Computed values

Crystal & Case & Method & Remark & Result \\
\hline
amorphous InGaZnO$_4$ with 6.9 OH groups/nm² & C atom (bonded to 2 H, O and C) of intact adsorbed EtOH, coverage 0.86 × 10¹⁴ cm⁻² & r²SCAN+rVV10 & one small patch, and a learned potential made the glass; the surface is metastable, as it has a lower form & bonded C–H distance 1.09 Å; bonded C–O distance 1.44 Å; bond distance R(C–C) 1.51 Å; z − z(top heavy atom of the adsorbate-free surface) -1.0 Å \\
(101) surface of α-cristobalite SiO$_2$ with a single-silanol density of 4.9 nm⁻² & surface O atom (bonded to H and Si, and to Ta of the adsorbate; donating an H bond to O; level with the adsorbate-free surface's top heavy atom) beside the adsorbed product of the step Ta-O-H* + Hf(NMe2)4 → Ta-O-Hf(NMe2)3* + HNMe2 (earlier: TaCl5 binds at O-H and loses Cl as HCl, then H2O replaces the grafted group's Cl with OH, releasing HCl (four times)), coverage 0.61 × 10¹⁴ cm⁻² & r²SCAN+rVV10 & the product may have lower forms & bonded O–H distance 0.97 Å; bonded O–Si distance 1.63 Å; bond length between surface O and adsorbate Ta 2.64 Å; r(H···O) as hydrogen-bond donor 1.97 Å \\